{"compound": "Cd2SiTe4", "space_group": "I-4", "system": "(110) surface", "method": "r²SCAN+rVV10", "remark": "from the mean of two faces 0.3 eV apart; about 0.5 eV less on a face of like energy", "depth of the valence band maximum below the vacuum level in semilocal DFT [eV]": 5.67, "electron affinity Eea calculated with a semilocal XC functional [eV]": 4.14}
{"compound": "Cs4AgAlGe2Se8", "space_group": "C2", "system": "(001) surface", "method": "r²SCAN+rVV10", "depth of the valence band maximum below the vacuum level in semilocal DFT [eV]": 3.61, "electron affinity Eea calculated with a semilocal XC functional [eV]": 1.85}